DFT results

Task: estimate the r2SCAN+rVV10//rev-vdW-DF2 result for TiI3 adsorbed on Al-terminated Al3Ti(110) (remark: the same calculation in rev-vdW-DF2 missed its lab check on binding energies).
Answer: harmonic free energy of adsorption at 10 Pa and 200 °C -1.61 eV, harmonic free energy of adsorption at 10 Pa and 300 °C -1.32 eV and harmonic free energy of adsorption at 10 Pa and 400 °C -1.05 eV

Q: What does ωB97M-V//r2SCAN+rVV10 give for the reaction CHO2* + H* → HCOOH at a full inhibitor layer of HCOOH (bound by HCOOH + NH2* → CHO2* + NH3; 4.3 per nm²) on amorphous Si3N4 film surface with NH2 and NH site densities of 4.3 and 4.3 nm⁻², respectively (1.16 nm² supercell) (remark: r2SCAN+rVV10 missed its lab check on layers' densities and losses; its edge-sharing tetrahedra may be unusually reactive; one patch of a glass that a learned potential made; the slab has a lower form)?
A: The reaction energy ΔE, products fully separated is 4.98 eV.